Computed values

TlLuO2 [R-3m] was studied in r2SCAN+rVV10, where its ΔH$_{f}$ equals -2.61 eV per atom.
Within r2SCAN meta-GGA, monoclinic Y-Co-Ni-Cu compound Y$_{2}$Co$_{9}$Ni$_{6}$Cu$_{2}$ [C2/m, #12] is found to have a ΔH$_{f}$ of -0.11 eV per atom.
tetragonal Ca-Pt-Al compound Ca$_{5}$Pt$_{2}$Al [I4/mcm, #140] was studied in r2SCAN meta-GGA, where its atomic volume equals 25.7 Å3/atom.
orthorhombic lead cadmium chloride (Pb$_{2}$CdCl$_{6}$) [Pmc2$_{1}$, #26] was studied in r2SCAN+rVV10, where its atomic volume equals 23.5 Å3/atom.
Within r2SCAN meta-GGA, tetragonal Sc-Os-Ga compound ScOs$_{2}$Ga$_{5}$ [I4/mmm, #139] is found to have a density of 10.12 g/cm3, an energy above the lowest-energy combination of other phases of 175 meV atom⁻¹, a cohesive energy E$_{c}$ of 4.55 eV per atom and a DOS(E$_{F}$) of 0.37 per eV per atom.
the cesium gold bromide CsAuBr2 [C2/c] was studied in r2SCAN+rVV10, where its net spin moment equals 0.00 μB/atom.
Within GGA-PBE, orthorhombic BH$_{7}$Hf [Pccm, #49] is found to have an atomic volume of 7.8 Å3/atom.
Within r2SCAN+rVV10, orthorhombic silicon diphosphide [Pnma, #62] is found to have a ΔH$_{f}$ of -0.06 eV per atom.
Within r2SCAN meta-GGA, tetragonal Sm-Zn-Al compound SmZn$_{2}$Al$_{2}$ [I4/mmm, #139] is found to have a density of 5.98 g/cm3, an energy above the lowest-energy combination of other phases of -51 meV atom⁻¹ and a DOS(E$_{F}$) of 0.27 per eV per atom.
Within HSE06 hybrid DFT, hexagonal Pr-Au-Sn compound PrAuSn [P6$_{3}$mc, #186] (remark: 4f levels left out) is found to have a calculated VBM–CBM gap of 0.00 eV.
monoclinic lithium scandium bromide [C2, #5] was studied in r2SCAN+rVV10, where its atomic volume equals 24.2 Å3/atom.
Within r2SCANh, rutile iridium oxide is found to have a maximum local magnetic moment of 0.37 Bohr magnetons and a J$_{s}$ of 0.30 T.
Within r2SCAN+rVV10, hexagonal Ba-Hg-Sn compound BaHgSn [P6$_{3}$mc, #186] is found to have a net spin moment of 0.00 μB/atom.
rhombohedral strontium tin phosphide (SrSn$_{2}$P$_{2}$) [R$\bar{3}$m, #166] was studied in r2SCAN+rVV10, where its atomic volume equals 25.7 Å3/atom.
trigonal H$_{3}$La$_{2}$Sb [P$\bar{3}$m1, #164] was studied in r2SCANh, where its atomic volume equals 18.5 Å3/atom.
cubic strontium diazenide [Pa$\bar{3}$, #205] was studied in GGA-PBE, where its maximum local magnetic moment equals 0.31 Bohr magnetons, its J$_{s}$ equals 0.00 T and its E(lowest non-FM order) − E(FM) equals -50 meV per magnetic atom.